First-principles data

When YCuTe2 [P3m1] is calculated with DFT-r2SCAN, the density is 6.00 g/cc, the E$_{hull}$ (compound itself excluded from the hull) is 30 meV per atom and the cohesion energy is 4.20 eV/atom.

We ran DFT-r2SCAN on monoclinic InScS$_3$ [C2/m, No. 12] and found that its V/N is 22.1 Å³ per atom.

We ran DFT-r2SCAN on tetragonal AlCa$_5$Si$_2$ [I4/mcm, No. 140] and found that its V/N is 28.5 Å³ per atom.

When trigonal CsAsTeO$_6$ [P312, No. 149] is calculated with r2SCAN+rVV10, the modulus of elasticity in shear is 31 GPa and the Young's modulus is 82 GPa.

When CsCl-type PdLi [Pm$\bar{3}$m, No. 221] is calculated with DFT-PBE, the density is 7.02 g/cc, the cohesion energy is 3.08 eV/atom and the density of states at the Fermi energy is 0.34 per eV per atom.

We ran DFT-PBE on tetragonal KCsTe [P4/nmm, No. 129] and found that its density is 3.40 g/cc and its cohesion energy is 2.37 eV/atom.

We ran r2SCAN+rVV10 on tetragonal MnYB [P4/nmm, No. 129] and found that its V/N is 16.6 Å³ per atom.

When monoclinic MgHPO$_4$ [P2$_1$, No. 4] is calculated with DD-r2SCANH, the DD-r²SCANH E$_g$(min. direct) − E$_g$(fundamental) is 0.06 eV.

We ran DFT-r2SCAN on monoclinic SmHS$_2$ [P2$_1$/m, No. 11] and found that its formation energy is -1.57 eV/atom.

We ran r2SCAN+rVV10 on KCoO2 [I-42d] and found that its maximum altermagnetic spin splitting is 0.04 eV and its altermagnetic (AM) stabilisation energy ΔE = min(E$_{non}$-AM) − min(E$_{AM}$) is 150.7 meV per magnetic atom.

When hexagonal Zr$_5$Sb$_3$ [P6$_3$/mcm, No. 193] is calculated with DFT-r2SCAN, the density is 7.55 g/cc, the E$_{hull}$ (compound itself excluded from the hull) is 21 meV per atom, the cohesion energy is 5.28 eV/atom and the density of states at the Fermi energy is 0.69 per eV per atom.

When orthorhombic Ga$_2$MnRbO$_5$ [Ama2, No. 40] is calculated with r2SCAN+U, the maximum local magnetic moment is 3.33 μ_B, the magnetization is 0.00 T and the ferromagnetic stabilization energy relative to the lowest competing magnetic order is -31 meV per magnetic atom.

We ran DFT-PBE on orthorhombic MgK$_2$Te$_2$ [Ibam, No. 72] and found that its V/N is 38.7 Å³ per atom.

When monoclinic Al$_9$Cs$_2$Te$_4$Br$_{21}$ [Cm, No. 8] is calculated with a learned potential, on a structure that the potential relaxed and DFT didn't, the V$_{MLIP}$ (MLIP-relaxed geometry, not DFT-relaxed) is 36.29 Å³ per atom, the MLFF formation energy E$_{form}$ of the MLFF-optimised structure without DFT re-optimisation is -1.252 eV/atom and the MLIP energy above competing phases (MLIP-relaxed structure, no DFT relaxation) is 50 meV per atom.

We ran HSEsol on tetragonal CuAgB$_2$Se$_4$ [I$\bar{4}$, No. 82] and found that its calculated bandgap is 2.52 eV.

We ran DFT-r2SCAN on tetragonal Fe$_2$Mn$_2$WB$_5$ [I4$_1$/a, No. 88] and found that its formation energy is -0.32 eV/atom.

When PbFCl-type EuOCl [P4/nmm, No. 129] is calculated with r2SCANh, the calculated smallest direct band-gap energy E$_g$,dir is 1.53 eV and the density is 6.37 g/cc. Experiment gives it a density of 6.42 g/cm³.

We ran DFT-r2SCAN on tetragonal CrTlICl$_2$ [P4mm, No. 99] and found that its net spin moment is 0.80 μB per atom.

We ran DFT-HSE06 on monoclinic Lu$_2$O$_5$Se [P2$_1$/c, No. 14] and found that its net spin moment is 0.00 μB per atom.

We ran DFT-r2SCAN on orthorhombic Al$_2$CaSr$_5$O$_8$F$_2$ [Fmm2, No. 42] and found that its formation energy is -3.36 eV/atom.

We ran DFT-r2SCAN on Tl2Fe4O7 [Cm] and found that its net spin moment is 0.00 μB per atom.

We ran DFT-r2SCAN on orthorhombic Fe$_2$GeN$_3$ [Cmc2$_1$, No. 36] and found that its maximum local magnetic moment is 3.24 μ_B, its magnetization is 0.00 T, its absolute value of the spin polarization at E$_F$ is 0.0 % and its ferromagnetic stabilization energy relative to the lowest competing magnetic order is -276 meV per magnetic atom.

We ran r2SCAN+rVV10 on orthorhombic Hg$_3$Ag$_2$S$_4$ [Pban, No. 50] and found that its V/N is 25.4 Å³ per atom.

When monoclinic PtSi$_4$P$_2$ [C2/m, No. 12] is calculated with DFT-HSE06, the net spin moment is 0.00 μB per atom.